Calculated properties

formula  case  theory  remark  result
gaseous Si(iPr)F3⁻  doublet, anion of: trifluoro(isopropyl)silane  ωB97X-D3(BJ)  the ion is at best metastable  zero-point vibrational energy 2.751 eV
zincblende boron nitride  Li_i center, defect charge of +1  DFT-HSE06  -  shortest Li–N distance around Li (×4) 1.61 Å; harmonic lithium–nitrogen stretch constant for the 4 closest nitrogen atoms 15.6 eV/Å²; shortest Li–B distance around Li (×6) 1.89 Å; harmonic lithium–boron stretch constant for the 6 closest boron atoms 7.2 eV/Å²
β-Si3N4(0001) terminated with 6.0 NH2 and 6.0 NH groups per nm²  reaction N-ZrCl3* + NH3 → N-ZrCl2(NH2)* + HCl (co-reactant's ligand exchange; following N-H* + ZrCl4 → N-ZrCl3* + HCl; the grafted Zr is bonded to one N and three NH2 of the surface), surface cell area 1.50 nm²  transition-state theory on rev-vdW-DF2//r2SCAN+rVV10  r2SCAN+rVV10 missed its lab check on barriers; the products lie above the transition state; the saddle may be that of another motion  log10 of the rate coefficient in s⁻¹ for crossing the barrier out of the adsorbed state at 300 °C 2.0; log10 of the rate coefficient in s⁻¹ for crossing the barrier out of the adsorbed state at 400 °C 3.6
gaseous SnH2Et2  name: diethyldihydridotin  r2SCAN-D4//ωB97X-D3(BJ)  not checked against measurements; the ion is at best metastable  adiabatic electron affinity E_ea -0.43 eV; anion vertical electron detachment energy (VEDE) 0.99 eV
a free-standing (011) film of 5 cation layers cut from polar orthorhombic (Pmn21) HfO2  indexed on a 3.4 × 5.1 × 3.8 Å cell, in-plane lattice relaxed, with areas as cut, bare, faces named by its polarization as cut  r2SCAN+rVV10  not checked against measurements  parent-crystal ΔE vs. bulk monoclinic (P21/c) 109.9 meV per cation
Si0.5Ge0.5(100)-(2×1), with one H on each dimer atom, then modified (added HF: 2.4 per nm²)  recoil ejection of GeH2 from the surface, kick along the outward normal to the group GeH2 as a whole, which has 1 Ge-Si and 1 Ge-Ge bonds to the surface and whose Ge lies 2.98 Å below the highest atom, 1.22 nm² cell at 0 K  r2SCAN molecular dynamics  not checked against measurements  threshold recoil energy 5.49 eV; threshold recoil energy as a multiple of the removal energy without relaxation 1.24
substitutional C at a top-layer Al site of the Al-terminated γ-TiAl(110) surface  carbon sits off-site in the relaxed structure, indices in the four-atom cell basis  rev-vdW-DF2  this method missed its lab check on pure metals  E_sub (C from CH4(g) − 2 H2(g), Al to Al(s)) 2.27 eV; impurity segregation energy, E(this site) − E(same site type 5.5 Å deep) -0.78 eV
gas-phase negative ion formation via e⁻ + AsCl2(NCO) → AsCl(NCO)⁻ + Cl  -  r2SCAN-D4//ωB97X-D3(BJ)  not checked against measurements  thermochemical onset at 0 K 1.50 eV